Calculated properties

| Formula | Space group | Case | Theory | Remark | Result |
|---|---|---|---|---|---|
| clean RuAl(110) surface | - | C atom (bonded to 3 C, and to Ru of the surface) of intact adsorbed Pt(MeCp)Me3, θ = 1.00 nm⁻² | r²SCAN on r²SCAN+rVV10 geometries | partly dissociated, with a bond stretched by over 18%; at best metastable, as a reacted form is lower | atoms-in-molecules (AIM) charge on C in the ground state -0.12 e |
| β-silicon nitride | P6<sub>3</sub>/m | pair made of a substitutional hafnium impurity at the silicon site and a nitrogen vacancy defect, charge state -3, at the N site coordinated by 3 Si at 1.73–1.74 Å | DFT-r2SCAN | the vacancy's electrons may be shared out unevenly | mean Bader charge on 2 Si atoms at 2.0 Å from the defect centre 1.66 e; Bader charge of one N atom 2.4 Å from the defect center -2.19 e; mean Bader charge on 2 N atoms at 2.5 Å from the defect centre -2.19 e; Bader charge of one Si atom 2.7 Å from the defect center 2.61 e; mean Bader charge on 2 N atoms at 3.1 Å from the defect centre -2.33 e; mean Bader charge on 2 Si atoms at 3.2 Å from the defect centre 3.08 e |
| bare anatase TiO2(101) | - | S atom (bonded to H and C, and to Ti of the surface) of intact adsorbed EtSH, coverage 0.86 per nm² | PBEsol ΔSCF on r²SCAN+rVV10 geometries | its lab check passed, but had no case like this | S 2p3/2 core ionization energy (relative to the vacuum level of the surface with no adsorbate, calibrated using one experimental peak) 168.93 eV |
| clean NiSi(010) (Pnma setting, b the shortest axis) | - | Zr atom (bonded to 4 N, and to Ni and Si of the surface) of intact adsorbed Zr(NEtMe)4, θ = 0.44 nm⁻² | PBEsol ΔSCF on r²SCAN+rVV10 geometries | its lab check passed, but had no case like this; the thin slab distorts; the surface is metastable, as it has a lower form; partly dissociated, with a bond stretched by over 18%; its calibration, in a metal, may not carry over; less sure for a transition metal in a compound | Zr 3d5/2 BE (vs. E<sub>F</sub>, one-point calibration to experiment) 180.40 eV |
| amorphous SiO<sub>2</sub> film surface carrying 4.1 fluorine atoms per nm² | - | ligand transfer F* + Zn(CH3)2 → CH3* + ZnF(CH3), which hands CH3 to a top Si atom (originally bonded to 3 O and 1 F), 1.45 nm² supercell | r²SCAN+rVV10 | one patch of a glass that a learned potential made; the surface is metastable, as it has a lower form | ΔE<sub>ZPE</sub> for the barrier measured from the adsorbed state 0.00 eV; zero-point energy correction to the transition-state energy, relative to the separated reactants 0.03 eV; ZPE correction to E<sub>ads</sub> before reaction 0.03 eV; ZPE(separated products) − ZPE(separated reactants) 0.03 eV |
| CCHCHC(C)C* → CCHCHCC* + C* on O/Ir(211) (O precoverage = 3.7 nm⁻²) | - | supercell area of 1.09 nm² | rev-vdW-DF2 | this method missed its lab check on clean surfaces' barriers; the layer rearranges into a higher form than its reference, and a lower one may exist | activation energy from the adsorbed reactant 1.40 eV; activation energy of the reverse reaction from the separately adsorbed products 1.54 eV; coverage-induced shift of the transition-state energy from its clean-surface value, both relative to the gas phase 1.37 eV |
| gaseous Sn(acac) | - | name: (acetylacetonato)tin | binary-encounter-Bethe (BEB) theory on G0W0 levels//ωB97X-D3(BJ) | not checked against measurements | position of the maximum in the electron ionisation cross-section 71 eV |
| dissociation of adsorbed cyclo[CH(SiCl)CHCHCHCH] into adsorbed Cp and SiCl on the Si-terminated HfSi(210) surface (lattice parameters b < c < a) | - | - | rev-vdW-DF2 | the saddle has no imaginary mode on a rigid slab | length of the breaking Si-C bond in the transition state 2.08 angstrom; net charge on the adsorbate at the saddle point (Bader partitioning) -0.81 e; ZPVE correction to the forward barrier height -0.03 eV |
| reaction Ru(PhEt)(chd)* → Ru(cyclo[CH2CHCHCHCHCH])(PhEt)* + H* on Ru(10-15) precovered with 5.9 NH per nm² | - | 1.69 nm² cell, PhEt: ethylbenzene, chd: 1,3-cyclohexadiene | harmonic transition-state theory on RPBE//rev-vdW-DF2 | a bond is so stretched that an adsorbate may be little more than its pieces; the layer rearranges into a higher form than its reference, and a lower one may exist; an adsorbate's ring lies on the surface, and has nearly left its metal; it may split as it lands; the barrier may be far too high, as the path may not begin at the reactant's lowest pose; the search may have missed a lower arrangement of the layer; the barrier may be too low, as DFT didn't follow the whole path; may be too fast, as any rise to the separated fragments isn't counted; the reactant is unbound in this method, so this means little | decadic logarithm of the forward rate coefficient in s⁻¹ at 200 °C 4.8; decadic logarithm of the forward rate coefficient in s⁻¹ at 300 °C 6.2; decadic logarithm of the forward rate coefficient in s⁻¹ at 400 °C 7.2 |
| silicon-I | - | sodium interstitial, charge +1, Td symmetry, atom: the defect's Na, with 10 Si as neighbours | DFT-r2SCAN | may depend on the cell's size and k-points | Einstein frequency along the stiffest axis (all other atoms fixed) 322 1/cm; ν̃_E (intermediate-stiffness axis, all other atoms fixed) 322 1/cm; single-atom vibrational frequency in the softest direction with all other atoms frozen 321 1/cm |
| hydroxylated hexagonal La<sub>2</sub>O<sub>3</sub>(0001) (10.0 OH/nm²) | - | C atom (in C12H29N3Ta; bonded to N and 3 C) of the adsorbed product of the step O-H* + Ta(NtBu)(NEt2)3 → O-Ta(NtBu)(NEt2)2* + HNEt2, θ = 0.83 nm⁻² | r²SCAN ΔSCF on r²SCAN+rVV10 geometries | not checked against measurements; one of several forms of this termination; the surface is metastable, as it has a lower form; the product may have lower forms | initial-state part of the C 1s shift (relative to C bonded to N and 3 C in gaseous Ta(NtBu)(NEt2)3) -0.62 eV |
| reaction 5 Ni(dmap)2(g) + 13 Al(C2H5)3(g) → Ni5Al3(s) + 10 Al(C2H5)2(dmap)(g) + 19/2 C2H4(g) + 19/2 C2H6(g) | - | dmap: 1-dimethylamino-2-propoxide | rev-vdW-DF2 | this method missed its lab check, putting depositions too far uphill | electronic reaction energy ΔE<sub>r</sub> -23.80 eV; free energy of reaction, ΔG<sub>r</sub>, at 200 °C and a partial pressure of 1 bar for each gas -29.62 eV; free energy of reaction, ΔG<sub>r</sub>, at 300 °C and a partial pressure of 1 bar for each gas -30.78 eV; free energy of reaction, ΔG<sub>r</sub>, at 400 °C and a partial pressure of 1 bar for each gas -31.90 eV |
| wurtzite gallium nitride | - | pair made of a substitutional fluorine impurity at the nitrogen site and a gallium vacancy defect, most stable geometry for each charge state | DFT-HSE06 | not checked against measurements | minimum principal component of the elastic dipole tensor for q = 0 (positive = expansive) 4.5 eV; middle principal value of the elastic dipole tensor P<sub>ij</sub> at q = 0 (positive = expands the crystal) 6.3 eV; highest principal component of the elastic dipole tensor, P<sub>max</sub> (charge state 0, positive for expansion of the host) 7.4 eV |
| Mo(acac)3* ⟶ Mo(CH<sub>3</sub>C(O)CC(CH<sub>3</sub>)O)(acac)2* + H* over Mo(110) at a precoverage of 4.6 CH<sub>3</sub> nm⁻² | - | 1.75 nm² cell, acac: acetylacetonate | RPBE//rev-vdW-DF2 | - | coverage-induced shift of the transition-state energy from its clean-surface value, both relative to the gas phase 4.10 eV |
| Cl<sub>2</sub> adsorbed on a bare GaAs(110) slab | - | molecular adsorption, coverage 0.74 nm⁻² | HSE06-D3//r²SCAN+rVV10 | the same calculation in r2SCAN+rVV10 missed its lab check; at best metastable, as a reacted form is lower in r2SCAN+rVV10 | adsorption energy (negative if bound) -0.52 eV |
| oxygen vacancy with incorporated nitrogen near the interface between amorphous Al<sub>2</sub>O<sub>3</sub> and the amorphous InGaZnO<sub>4</sub> beneath it | - | at a depth of 6.4 Å in amorphous InGaZnO<sub>4</sub> from interface 1 | TASK | one site in one model; the glass itself may hold the carrier; the passivant doesn't stay bonded at the defect; includes a wider rearrangement of the stack; an unsure charge correction; its depth differs with its charge; the same calculation in HSE06 missed its lab check | +5/+3 CTL referenced to the VBM of amorphous InGaZnO<sub>4</sub> 0.17 eV |